DFT results

With LDA, we obtain for bilayer ZrSe2 (antiparallel, midway between AbC AcB and AbC BaC) (stacking written from the bottom layer up, anion sites capitalized, field D/ε0 applied normal to the layers, positive toward the top, no relaxation in the field) (remark: not checked against measurements; rough where the gap nearly closes) a relative stacking energy in a 2 V/nm applied field (AbC AcB set to zero) of 13.43 meV per unit cell.